With HSE06 on r2SCAN geometries, we obtain for an O atom (bonded to 1 In, 1 Ga and 1 Zn at 1.87 to 2.09 Å) in amorphous InGaZnO4 of low density (5.53 g/cm³) (defect-free, quenched sample 1) (remark: such values missed their lab check; a learned potential made the glass) a ¹⁷O quadrupolar coupling constant C_Q of 4.10 MHz.